Simulation summary

formula	case	method	remark	desorption energy of the etching product [eV]
m-HfO2(-111) chlorinated to 9.2 Cl per nm²	reaction Hf(N2H4)* + 4 Cl* → Hf vacancy + HfCl4(N2H4)(g) at a top Hf atom (originally bonded to 4 O and 3 Cl), 1.31 nm² cell	RPBE//r2SCAN+rVV10	not checked against measurements; includes the strain of a crowded layer; may include a rearrangement of the surface	0.32